Calculated properties

Within DFT-PBEsol, intermetallic AgCuNiSn [F-43m, no. 216] is found to have a unit-cell parameter a of 6.204 Å, a D_calc of 9.705 g/cm^3 and an average nearest-neighbor distance of 2.686 Å. Cd4SeTe3 [P3m1, no. 156] was studied in DFT (r2SCAN), where its unit-cell parameter a equals 4.562 Å, its lattice parameter c equals 14.93 Å, its D_calc equals 5.624 g/cm^3, its average nearest-neighbor distance equals 2.769 Å, its shortest Se–neighbor distance in the first coordination shell equals 2.663 Å and its longest center-to-vertex distance in the Se coordination polyhedron equals 2.734 Å. SnGe7Si2 [R3m, no. 160] ((0001) biaxial strain, ε = -2%) was studied in DFT-PBE, where its unit-cell parameter a equals 4.008 Å, its lattice parameter c equals 50.72 Å, its D_calc equals 4.824 g/cm^3, its average nearest-neighbor distance equals 2.465 Å, its shortest Si–neighbor distance in the first coordination shell equals 2.426 Å and its longest center-to-vertex distance in the Si coordination polyhedron equals 2.624 Å. W3MoSe6Te2 [Pm, no. 6] was studied in PBE+D3(BJ), where its unit-cell parameter a equals 5.765 Å, its lattice parameter b equals 3.334 Å, its lattice parameter c equals 13.12 Å, its D_calc equals 9.068 g/cm^3, its average nearest-neighbor distance equals 2.565 Å and its angle β between the conventional lattice vectors a and c equals 90.02 °. intermetallic CaGa2 [P6/mmm, no. 191] (relaxed from P6/mmm) was studied in DFT-PBEsol (remark: doubtful), where its unit-cell parameter a equals 4.343 Å and its minimum distance from Ga to any other atom equals 2.507 Å. In the lab, it shows a = 4.314, c = 4.314 Å (AlB2 type). Within DFT (LDA), intermetallic PbSnBi2 [R3m, no. 160] (under 2 GPa pressure) is found to have a unit-cell parameter a of 4.205 Å, a D_calc of 10.32 g/cm^3, an average nearest-neighbor distance of 3.089 Å, a shortest Bi–neighbor distance in the first coordination shell of 3.077 Å, a longest center-to-vertex distance in the Bi coordination polyhedron of 3.184 Å and a relative change in volume ΔV/V0 of -3.709 %. Within PBE+D3(BJ), WMo2ReS8 [Pmm2] (-1.5% uniaxial strain along [001]) is found to have a unit-cell parameter a of 3.148 Å, a lattice parameter b of 12.09 Å, a lattice parameter c of 5.375 Å, a D_calc of 6.643 g/cm^3, an average nearest-neighbor distance of 2.389 Å and a shortest W–neighbor distance in the first coordination shell of 2.390 Å. Within DFT-PBEsol, CoNiAl2 [Pm] (+1.6% biaxial strain in the (001) plane) is found to have a unit-cell parameter a of 4.379 Å, a lattice parameter b of 2.811 Å, a lattice parameter c of 8.027 Å, a D_calc of 5.790 g/cm^3, an average nearest-neighbor distance of 2.420 Å and a shortest Co–neighbor distance in the first coordination shell of 2.354 Å. Within DFT (r2SCAN), tungsten molybdenum nitride (WMoN2) [Pmma, no. 51] (+2% uniaxial strain parallel to [010]) is found to have a unit-cell parameter a of 5.706 Å, a lattice parameter b of 2.904 Å, a lattice parameter c of 4.907 Å, a D_calc of 12.57 g/cm^3, an average nearest-neighbor distance of 2.176 Å and a shortest Mo–neighbor distance in the first coordination shell of 2.197 Å. Within DFT-PBEsol, gallium aluminum oxide (GaAlO3) [R3c, no. 161] (+1% uniaxial strain parallel to [1-100]) is found to have a unit-cell parameter a of 4.920 Å, a lattice parameter c of 13.17 Å, a D_calc of 5.256 g/cm^3, an average nearest-neighbor distance of 1.885 Å, a shortest O–neighbor distance in the first coordination shell of 1.872 Å and a longest center-to-vertex distance in the O coordination polyhedron of 2.106 Å. Cs2Pb2ClBr5 [Fmm2, no. 42] ((010) biaxial strain, ε = -2.4%) was studied in DFT-PBEsol, where its unit-cell parameter a equals 10.90 Å, its lattice parameter b equals 12.04 Å, its lattice parameter c equals 11.21 Å, its D_calc equals 5.034 g/cm^3, its average nearest-neighbor distance equals 3.011 Å and its shortest Br–neighbor distance in the first coordination shell equals 2.921 Å. CuAu-I ordered InGaAs2 was studied in DFT-PBE, where its unit-cell parameter a equals 4.212 Å, its lattice parameter c equals 6.000 Å, its D_calc equals 5.217 g/cm^3 and its average nearest-neighbor distance equals 2.554 Å.